Relaxed structures from a DFT study of As on Ga's site at the As core of the Frank partial of vacancy type in GaAs (F-43m)

They can include metastable forms and reference structures, such as a clean host or a free molecule. Learned potentials proposed many of the starting structures, and made any amorphous part.

Carriers that the clean core traps (308 As and 308 Ga atoms, charge +2), relaxed in r2SCAN:
616
Lattice="21.3215 -21.2769 -1.8854 20.0624 21.2769 1.9412 0 0 16.0337" pbc="T T T"
As 23.963 -11.873 0.046
Ga 26.282 -11.044 0.018
As 26.287 -8.588 0.027
Ga 21.696 -7.753 0.047
Ga 28.536 -7.626 -0.004
As 33.071 -7.472 0.025
Ga 7.857 -6.659 0.044
Ga 35.271 -6.266 0.047
As 21.706 -5.307 0.045
As 28.511 -5.218 0.016
Ga 24.009 -4.546 0.035
As 7.896 -4.189 0.034
Ga 30.554 -3.891 0.029
Ga 10.26 -3.661 -0.032
As 35.277 -3.74 0.047
Ga 3.339 -2.965 0.031
As 24.105 -2.113 0.031
Ga 29.547 -1.706 0.031
Ga 26.371 -1.231 0.016
As 3.479 -0.478 0.046
As 37.705 -0.356 0.048
As 19.101 -18.34 0.091
Ga 21.485 -17.576 0.093
As 21.578 -15.113 0.071
Ga 23.932 -14.334 0.056
Ga 16.942 -14.095 0.072
As 16.995 -11.627 0.062
Ga 19.341 -10.945 0.06
Ga 12.43 -10.411 0.076
As 19.374 -8.494 0.055
As 12.444 -7.954 0.086
Ga 14.815 -7.409 0.061
As 14.853 -4.979 0.068
Ga 17.198 -4.339 0.066
Ga 37.634 -2.852 0.053
As 17.262 -1.918 0.088
Ga 19.578 -1.177 0.069
Ga 12.628 -0.69 0.109
Ga 10.931 3.599 0.423
As 12.64 1.663 0.955
Ga 9.561 7.452 1.681
As 9.569 9.94 1.838
As 7.391 6.155 1.918
As 14.096 7.671 1.919
As 16.311 11.028 1.948
Ga 11.685 11.314 1.9
Ga 27.465 -14.296 2.006
As 27.476 -11.799 2.022
Ga 29.698 -10.66 1.963
As 29.768 -8.192 2.006
Ga 25.146 -7.769 2.033
Ga 31.891 -6.795 2.027
As 25.147 -5.319 2.038
Ga 27.409 -4.396 2.02
As 31.888 -4.285 2.033
As 4.486 -3.849 2.033
Ga 6.87 -3.201 2.043
Ga 34.052 -2.938 2.043
As 27.726 -1.965 2.026
Ga 23.011 -1.254 2.045
As 7.131 -0.693 2.042
As 34.063 -0.31 2.038
Ga 4.786 0.306 2.025
Ga 31.872 0.99 2.028
As 23.017 1.173 2.04
Ga 25.321 1.949 2.03
As 4.982 2.807 2.013
As 32.157 3.473 2.019
Ga 7.393 3.594 2.026
Ga 34.54 4.03 2.021
As 25.314 4.356 2.02
As 18.541 4.528 2.038
Ga 27.658 4.924 2.018
Ga 20.839 5.307 2.022
As 34.651 6.518 2.01
As 27.732 7.357 2.003
As 20.853 7.743 1.992
Ga 30.109 7.858 2.006
Ga 23.17 8.478 1.996
Ga 16.347 8.591 1.969
As 30.125 10.316 1.998
As 23.188 10.92 1.981
Ga 25.529 11.595 1.988
Ga 18.617 11.868 1.963
As 25.555 14.043 1.978
As 18.634 14.321 1.953
Ga 20.973 15.101 1.965
As 21.034 17.561 1.958
As 22.678 -18.406 2.099
Ga 17.931 -17.484 2.092
As 25.121 -15.148 2.055
As 18.057 -15.002 2.08
Ga 20.417 -14.271 2.075
As 20.472 -11.807 2.066
As 13.547 -11.338 2.07
Ga 22.808 -11.041 2.052
Ga 15.899 -10.723 2.074
As 22.834 -8.583 2.051
As 15.925 -8.275 2.075
As 8.955 -7.576 2.055
Ga 18.27 -7.629 2.066
Ga 11.305 -6.985 2.062
As 18.3 -5.191 2.069
As 11.315 -4.497 2.067
Ga 20.615 -4.46 2.058
Ga 13.723 -4.147 2.062
As 20.703 -2.024 2.059
As 13.712 -1.74 2.062
Ga 16.098 -1.094 2.071
Ga 38.941 0.457 2.051
As 16.274 1.302 2.07
Ga 18.549 2.102 2.053
Ga 13.996 5.293 2.168
As 11.601 4.717 2.708
As 12.781 1.474 3.429
As 10.829 6.884 3.681
Ga 12.896 8.268 3.906
As 12.889 10.7 3.921
Ga 15.13 11.77 3.948
As 15.144 14.246 3.94
As 17.495 17.596 3.947
As 19.958 20.875 3.949
Ga 26.274 -11.044 4.03
As 26.282 -8.586 4.037
As 12.447 -7.941 4.045
Ga 28.52 -7.604 4.006
As 33.071 -7.47 4.035
As 28.503 -5.203 4.026
Ga 24.013 -4.55 4.05
Ga 30.552 -3.888 4.032
As 35.276 -3.738 4.045
Ga 3.339 -2.966 4.029
Ga 29.544 -1.705 4.013
Ga 19.576 -1.171 4.048
Ga 26.373 -1.239 4.046
As 3.484 -0.481 4.003
Ga 1.147 0.398 3.996
As 30.534 0.493 4.037
Ga 35.354 0.515 4.034
Ga 21.893 2.019 4.037
Ga 15.11 2.12 4.007
As 35.615 3.048 4.03
Ga 3.745 3.655 3.989
As 28.741 4.111 4.042
As 21.93 4.452 4.029
Ga 31.128 4.474 4.037
Ga 24.238 5.191 4.038
As 31.214 6.933 4.016
Ga 33.576 7.478 4.019
As 24.282 7.62 3.999
As 17.45 7.785 3.989
Ga 26.621 8.271 3.986
Ga 19.751 8.591 3.999
As 26.644 10.705 3.986
As 19.751 11.035 3.974
Ga 29.018 11.24 3.999
Ga 22.079 11.793 3.983
As 22.113 14.248 3.972
Ga 24.465 14.955 3.983
Ga 17.463 15.128 3.954
Ga 19.862 18.398 3.957
As 19.101 -18.34 4.098
Ga 21.484 -17.578 4.1
As 21.578 -15.115 4.08
Ga 23.933 -14.337 4.064
Ga 16.942 -14.099 4.086
As 23.959 -11.875 4.056
As 16.997 -11.63 4.084
Ga 19.343 -10.945 4.074
Ga 12.437 -10.398 4.059
As 19.375 -8.493 4.075
Ga 21.7 -7.755 4.061
Ga 14.813 -7.381 4.081
Ga 7.854 -6.654 4.061
Ga 35.272 -6.263 4.052
As 21.709 -5.309 4.066
As 14.842 -4.944 4.087
Ga 17.194 -4.335 4.07
As 7.889 -4.18 4.068
Ga 37.632 -2.85 4.06
As 24.104 -2.116 4.057
As 17.261 -1.914 4.055
Ga 12.689 -0.853 4.099
As 37.703 -0.354 4.052
Ga 8.22 0.084 4.145
As 26.401 1.142 4.051
As 19.596 1.26 4.069
As 8.553 2.584 4.079
As 15.2 4.505 4.095
Ga 17.468 5.36 4.052
Ga 10.254 -3.667 4.168
Ga 11.026 2.97 4.318
As 10.33 -1.238 4.786
Ga 28.616 1.822 4.802
Ga 9.507 7.366 5.771
As 9.585 9.892 5.817
Ga 29.703 -10.663 5.95
As 7.325 6.153 5.895
As 13.992 7.513 5.945
Ga 11.683 11.315 5.917
Ga 27.469 -14.299 6.043
As 27.48 -11.801 6.03
As 29.771 -8.191 5.996
Ga 25.151 -7.77 6.048
Ga 31.888 -6.782 6.031
Ga 27.417 -4.398 6.041
As 31.886 -4.272 6.04
As 4.458 -3.853 6.041
As 27.749 -1.968 6.044
As 34.125 -0.338 6.047
Ga 4.646 0.337 6.028
Ga 31.933 0.868 6.038
Ga 25.223 1.908 6.043
As 4.937 2.82 5.999
As 32.156 3.409 6.029
Ga 7.344 3.615 6.023
Ga 34.527 4.021 6.034
As 25.35 4.337 6.026
Ga 27.68 5.057 6.023
Ga 20.846 5.302 6.038
As 34.65 6.511 6.026
As 27.716 7.454 6.011
As 20.875 7.741 5.996
Ga 30.112 7.878 6.014
Ga 16.261 8.519 5.982
Ga 23.187 8.483 6.002
As 30.134 10.332 6.006
As 23.194 10.923 5.988
As 16.281 10.978 5.959
Ga 25.538 11.58 5.996
Ga 18.595 11.843 5.973
As 25.558 14.033 5.99
As 18.622 14.304 5.962
Ga 20.965 15.093 5.971
As 21.032 17.556 5.962
As 22.674 -18.405 6.11
Ga 17.934 -17.486 6.102
As 25.123 -15.145 6.072
As 18.061 -15.005 6.09
Ga 20.42 -14.273 6.085
As 20.477 -11.809 6.077
As 13.537 -11.31 6.078
Ga 22.811 -11.043 6.065
Ga 15.892 -10.707 6.089
As 22.84 -8.585 6.063
As 15.91 -8.251 6.098
As 8.971 -7.58 6.061
Ga 18.26 -7.617 6.08
Ga 11.352 -7.097 6.074
As 25.154 -5.32 6.052
As 18.279 -5.178 6.087
As 11.404 -4.666 6.079
Ga 20.598 -4.454 6.07
Ga 13.744 -4.039 6.09
Ga 6.821 -3.18 6.065
Ga 34.068 -2.951 6.05
As 20.651 -2.018 6.076
As 13.874 -1.602 6.082
Ga 22.97 -1.259 6.058
Ga 16.221 -1.047 6.071
As 6.905 -0.643 6.086
Ga 38.95 0.455 6.057
As 22.937 1.168 6.058
As 16.145 1.358 6.077
Ga 18.461 2.114 6.056
As 18.548 4.539 6.064
Ga 14.023 5.077 6.131
As 12.058 3.512 6.513
As 10.355 -1.196 7.307
Ga 28.617 1.826 7.274
As 10.66 6.924 7.823
Ga 12.665 -0.506 7.906
Ga 12.834 8.213 7.935
As 12.87 10.666 7.928
As 15.138 14.244 7.947
Ga 26.286 -11.045 8.049
As 26.293 -8.589 8.049
Ga 28.543 -7.631 8.027
As 33.066 -7.454 8.042
As 28.518 -5.222 8.039
As 7.906 -4.174 8.046
Ga 30.557 -3.89 8.049
Ga 10.265 -3.622 7.976
Ga 3.342 -2.959 8.046
Ga 26.37 -1.234 8.036
Ga 8.32 0.198 7.956
Ga 1.146 0.399 8.033
As 30.534 0.494 8.037
As 26.403 1.147 8.033
As 35.618 3.044 8.038
Ga 3.737 3.659 7.996
As 28.74 4.121 8.012
As 21.939 4.452 8.041
Ga 31.129 4.479 8.018
Ga 24.245 5.19 8.015
As 31.215 6.938 8.018
Ga 33.574 7.497 8.024
As 24.281 7.62 8.012
As 17.474 7.806 7.978
Ga 26.621 8.27 8.032
Ga 19.772 8.601 7.989
As 26.643 10.704 8.011
As 19.759 11.042 7.979
Ga 29.014 11.24 8.009
Ga 15.112 11.762 7.953
Ga 22.085 11.797 7.989
As 22.11 14.25 7.979
Ga 24.459 14.954 7.986
Ga 17.46 15.128 7.961
As 17.498 17.599 7.953
Ga 19.869 18.402 7.963
As 19.984 20.88 7.955
As 19.104 -18.341 8.109
Ga 21.488 -17.575 8.114
As 21.582 -15.114 8.091
Ga 23.937 -14.335 8.082
Ga 16.945 -14.095 8.093
As 23.968 -11.875 8.068
As 16.999 -11.626 8.088
Ga 19.345 -10.942 8.081
Ga 12.434 -10.397 8.094
As 19.376 -8.49 8.08
As 12.443 -7.935 8.106
Ga 21.7 -7.752 8.067
Ga 14.797 -7.334 8.102
Ga 7.864 -6.647 8.059
Ga 35.271 -6.259 8.064
As 21.706 -5.306 8.069
As 14.813 -4.875 8.126
Ga 24.011 -4.547 8.055
Ga 17.175 -4.304 8.092
As 35.277 -3.735 8.063
Ga 37.634 -2.85 8.07
As 24.101 -2.112 8.055
As 17.217 -1.88 8.125
Ga 29.547 -1.706 8.05
Ga 19.546 -1.16 8.094
As 3.484 -0.473 8.056
As 37.707 -0.354 8.064
Ga 35.357 0.513 8.06
As 19.55 1.271 8.076
Ga 21.861 2.02 8.068
Ga 15.047 2.137 8.119
As 8.545 2.848 8.058
As 15.217 4.529 8.145
Ga 17.475 5.39 8.076
Ga 10.574 4.475 8.195
As 12.644 1.895 8.332
Ga 9.447 7.591 9.814
As 14.108 7.66 9.926
As 9.523 10.04 9.888
Ga 11.681 11.341 9.923
Ga 29.694 -10.647 10.049
Ga 27.413 -4.398 10.041
As 4.496 -3.835 10.048
Ga 6.882 -3.179 10.047
As 27.73 -1.967 10.044
As 7.158 -0.659 10.03
Ga 4.791 0.314 10.034
Ga 31.875 0.99 10.045
Ga 25.306 1.951 10.047
As 4.922 2.818 10.02
As 32.159 3.473 10.037
Ga 7.287 3.639 10.012
Ga 34.543 4.031 10.039
As 25.312 4.358 10.04
Ga 27.657 4.927 10.036
Ga 20.862 5.313 10.047
As 7.339 6.199 9.954
As 34.653 6.52 10.029
As 27.733 7.361 10.021
As 20.864 7.75 10.007
Ga 30.111 7.865 10.024
Ga 23.179 8.485 10.012
Ga 16.358 8.599 9.974
As 30.13 10.324 10.016
As 23.196 10.927 9.997
As 16.312 11.035 9.961
Ga 25.536 11.604 10.004
Ga 18.621 11.873 9.978
As 25.563 14.052 9.994
As 18.636 14.326 9.969
Ga 20.976 15.106 9.981
As 21.037 17.565 9.974
As 22.677 -18.406 10.126
Ga 17.935 -17.487 10.111
As 25.122 -15.146 10.092
As 18.061 -15.007 10.097
Ga 20.42 -14.274 10.095
Ga 27.464 -14.291 10.073
As 20.477 -11.81 10.084
As 27.476 -11.794 10.063
As 13.547 -11.331 10.086
Ga 22.812 -11.043 10.073
Ga 15.895 -10.704 10.089
As 22.839 -8.586 10.068
As 15.917 -8.245 10.09
As 29.767 -8.182 10.053
Ga 25.15 -7.771 10.055
As 8.967 -7.555 10.071
Ga 18.266 -7.61 10.083
Ga 11.316 -6.946 10.079
Ga 31.893 -6.791 10.056
As 25.152 -5.321 10.056
As 18.286 -5.17 10.088
As 11.314 -4.445 10.082
Ga 20.605 -4.449 10.075
As 31.89 -4.283 10.054
Ga 13.678 -3.905 10.105
Ga 34.054 -2.937 10.062
As 20.681 -2.011 10.079
As 13.583 -1.42 10.114
Ga 22.994 -1.249 10.063
Ga 16.032 -1.032 10.112
As 34.065 -0.309 10.056
Ga 38.944 0.457 10.067
As 22.995 1.179 10.061
As 16.161 1.36 10.124
Ga 18.467 2.117 10.09
As 18.57 4.542 10.068
Ga 14.048 5.273 10.136
As 11.598 4.794 10.482
As 10.854 6.889 11.665
Ga 12.904 8.292 11.899
As 12.893 10.719 11.929
Ga 28.517 -7.597 12.045
Ga 3.344 -2.962 12.045
Ga 29.547 -1.704 12.034
As 3.491 -0.476 12.018
Ga 1.15 0.398 12.013
As 8.419 2.597 12.037
As 35.617 3.046 12.048
Ga 10.792 3.172 12.04
Ga 3.742 3.658 12.028
As 31.216 6.937 12.033
Ga 33.578 7.483 12.035
As 24.284 7.625 12.018
As 17.468 7.813 12
Ga 26.625 8.279 12.004
Ga 19.767 8.607 12.011
As 26.651 10.715 12.003
As 19.761 11.049 11.989
Ga 29.026 11.256 12.016
Ga 15.134 11.781 11.962
Ga 22.088 11.804 11.998
As 15.147 14.254 11.955
As 22.121 14.258 11.988
Ga 24.473 14.967 11.999
Ga 17.466 15.133 11.97
As 17.498 17.601 11.963
Ga 19.865 18.401 11.973
As 19.962 20.878 11.965
As 19.104 -18.342 12.119
Ga 21.489 -17.58 12.127
As 21.578 -15.118 12.102
Ga 23.931 -14.34 12.095
Ga 16.941 -14.101 12.097
As 23.958 -11.877 12.08
As 16.998 -11.632 12.088
Ga 26.272 -11.045 12.065
Ga 19.343 -10.945 12.086
Ga 12.439 -10.387 12.074
As 26.282 -8.587 12.062
As 19.376 -8.493 12.082
As 12.445 -7.927 12.057
Ga 21.7 -7.754 12.073
As 33.077 -7.478 12.055
Ga 14.798 -7.327 12.08
Ga 7.855 -6.647 12.075
Ga 35.274 -6.264 12.071
As 21.709 -5.308 12.073
As 28.503 -5.198 12.052
As 14.812 -4.867 12.08
Ga 24.013 -4.547 12.061
Ga 17.176 -4.306 12.09
As 7.886 -4.172 12.08
Ga 30.555 -3.888 12.055
As 35.278 -3.739 12.063
Ga 37.634 -2.85 12.078
As 24.104 -2.114 12.065
As 17.22 -1.882 12.078
Ga 19.547 -1.156 12.067
Ga 26.372 -1.235 12.057
As 37.705 -0.354 12.069
As 30.537 0.494 12.053
Ga 35.356 0.514 12.052
As 26.405 1.145 12.059
As 19.551 1.275 12.096
Ga 21.862 2.023 12.057
Ga 15.062 2.198 12.122
As 28.743 4.116 12.058
As 21.93 4.456 12.06
Ga 31.13 4.477 12.053
As 15.223 4.569 12.111
Ga 24.239 5.195 12.061
Ga 17.494 5.393 12.066
Ga 10.25 -3.657 12.189
Ga 8.205 0.078 12.165
Ga 12.644 -0.678 12.349
As 12.69 1.772 12.59
As 10.305 -1.24 12.849
Ga 28.619 1.825 12.812
As 7.386 6.145 13.935
Ga 9.644 7.269 13.884
As 14.022 7.606 13.947
As 9.625 9.83 13.854
Ga 11.689 11.303 13.94
Ga 29.729 -10.694 13.968
As 29.778 -8.214 14.017
Ga 25.229 1.91 14.049
As 4.959 2.816 14.034
As 32.156 3.409 14.045
Ga 34.527 4.021 14.05
As 25.353 4.339 14.045
Ga 27.683 5.06 14.041
As 34.65 6.511 14.041
As 27.718 7.458 14.028
As 20.869 7.741 14.016
Ga 30.114 7.884 14.03
Ga 23.183 8.483 14.02
Ga 16.289 8.556 13.993
As 30.137 10.339 14.022
As 23.194 10.924 14.005
As 16.295 11.005 13.974
Ga 25.538 11.582 14.012
Ga 18.606 11.858 13.989
As 25.559 14.036 14.006
As 18.629 14.315 13.978
Ga 20.971 15.099 13.988
As 21.036 17.561 13.978
As 22.69 -18.407 14.135
Ga 17.931 -17.487 14.118
As 25.137 -15.15 14.093
As 18.056 -15.006 14.104
Ga 20.414 -14.273 14.101
Ga 27.495 -14.322 14.065
As 20.472 -11.809 14.091
As 27.493 -11.816 14.05
As 13.536 -11.312 14.091
Ga 22.805 -11.04 14.081
Ga 15.892 -10.713 14.086
As 22.836 -8.583 14.077
As 15.913 -8.26 14.074
Ga 25.145 -7.765 14.064
As 8.968 -7.581 14.078
Ga 18.261 -7.622 14.085
Ga 11.351 -7.103 14.093
Ga 31.892 -6.795 14.051
As 25.151 -5.315 14.065
As 18.284 -5.184 14.083
As 11.402 -4.674 14.095
Ga 20.601 -4.457 14.075
Ga 27.41 -4.387 14.057
As 31.889 -4.282 14.059
Ga 13.744 -4.05 14.133
As 4.449 -3.862 14.059
Ga 6.811 -3.198 14.08
Ga 34.068 -2.955 14.069
As 20.656 -2.021 14.074
As 27.748 -1.96 14.056
Ga 22.974 -1.26 14.065
Ga 16.207 -1.034 14.121
As 6.886 -0.669 14.097
As 34.125 -0.341 14.064
Ga 4.64 0.334 14.054
Ga 38.951 0.454 14.076
Ga 31.935 0.868 14.054
As 22.945 1.168 14.058
Ga 18.441 2.116 14.113
Ga 7.378 3.618 14.063
As 18.523 4.543 14.095
Ga 13.995 5.194 14.089
Ga 20.829 5.303 14.065
As 13.864 -1.612 14.219
As 16.111 1.373 14.171
As 11.939 3.769 14.157
Ga 28.619 1.826 15.284
As 10.323 -1.221 15.371
As 10.903 6.617 15.837
Ga 12.811 8.208 15.947
As 12.887 10.664 15.945
Ga 8.26 0.128 16.001
As 26.406 1.149 16.043
Ga 3.764 3.653 16.031
As 28.742 4.12 16.027
Ga 31.13 4.478 16.033
Ga 24.243 5.191 16.032
As 31.215 6.938 16.033
Ga 33.573 7.496 16.038
As 24.278 7.62 16.03
As 17.452 7.788 16
Ga 26.619 8.27 16.049
Ga 19.753 8.586 16.01
As 26.641 10.702 16.028
As 19.751 11.032 15.996
Ga 29.012 11.239 16.026
Ga 15.118 11.764 15.972
Ga 22.077 11.789 16.006
As 15.143 14.245 15.965
As 22.105 14.242 15.996
Ga 24.452 14.945 16.004
Ga 17.463 15.131 15.979
As 17.5 17.6 15.971
Ga 19.871 18.403 15.981
As 19.986 20.88 15.973
Ga 1.145 0.398 16.054
As 30.534 0.494 16.052
Ga 35.355 0.512 16.076
As 19.601 1.254 16.078
Ga 21.896 2.017 16.075
As 8.576 2.681 16.084
As 35.615 3.043 16.054
As 21.937 4.45 16.059
Ga 17.392 5.362 16.094
Ga 15.003 2.147 16.24
As 15.086 4.54 16.156
